First-principles data

1. amorphous InGaZnO4 (cooled at 3 K/ps), O atom (neighbours Zn at 1.87 Å (which has 4 O), Zn at 1.93 Å (4 O), In at 2.07 Å (5 O)), defect-free, quenched sample 1, 1 eV broadening, energy scale calibrated to ZnO's measured peak: r2SCAN with half a core hole (remark: not checked against measurements; a learned potential made the glass) O K-edge XANES peak height (absolute cross section, peak 1 of 3) 0.77 Mb, O K-edge XANES peak height (absolute cross section, 2nd of 3 peaks) 0.95 Mb, absolute height of the 3rd of 3 oxygen K-edge absorption peaks 1.04 Mb
2. amorphous InGaZnO_x (In/Ga/Zn molar ratio 4/2/3), O atom (neighbours Zn at 1.93 Å (which has 4 O), Zn at 2.06 Å (4 O), Zn at 2.07 Å (4 O), In at 2.18 Å (5 O); 2.58 Å from the defect) at an O vacancy (charge +2; the missing O was bonded to 2 In and 2 Zn; nearest metals In at 2.2 Å, Zn at 2.3 Å, Zn at 2.4 Å, In at 2.5 Å and In at 3.4 Å), 1 eV line broadening, absolute energy scale set by the measured peak of ZnO: r2SCAN with half a core hole (remark: not checked against measurements; a learned potential made the glass) O K-edge XANES peak height (absolute cross section, peak 1 of 3) 1.04 Mb, O K-edge XANES peak height (absolute cross section, 2nd of 3 peaks) 0.91 Mb, absolute height of the 3rd of 3 oxygen K-edge absorption peaks 0.85 Mb
3. amorphous InGaZnO_x (In/Ga/Zn molar ratio 1/3/6), O atom (neighbours Ga at 1.81 Å (which has 4 O), Zn at 2.03 Å (5 O), Zn at 2.03 Å (5 O), In at 2.49 Å (6 O)), quenched structure 4, no defects, broadening of 1 eV, energy axis shifted so the ZnO peak matches experiment: LAK with a full core hole on r2SCAN geometries (remark: not checked against measurements; a learned potential made the glass) O K-edge XANES peak height (absolute cross section, peak 1 of 2) 1.06 Mb, O K-edge XANES peak height (absolute cross section, 2nd of 2 peaks) 0.78 Mb
4. amorphous In-Zn mixed oxide with a molar In-to-Zn ratio of 1:1, O atom (of a hydroxyl; neighbours In at 2.12 Å (which has 5 O), In at 2.16 Å (5 O), Zn at 2.46 Å (5 O); H at 1.040 Å; 1.04 Å from the defect) at interstitial H (charge +1; as a hydroxyl; nearest metals Zn at 2.4 Å, In at 2.5 Å, Zn at 2.6 Å, In at 2.7 Å and Zn at 2.7 Å), 1 eV line broadening, absolute energy scale set by the measured peak of ZnO: r2SCAN with half a core hole (remark: not checked against measurements; a learned potential made the glass; includes a lasting rearrangement of the glass) O K-edge XANES peak height (absolute cross section, peak 1 of 4) 0.68 Mb, O K-edge XANES peak height (absolute cross section, 2nd of 4 peaks) 0.72 Mb, absolute height of the 3rd of 4 oxygen K-edge absorption peaks 1.44 Mb, cross section at the 4th of 4 maxima in the O K-edge XANES 0.52 Mb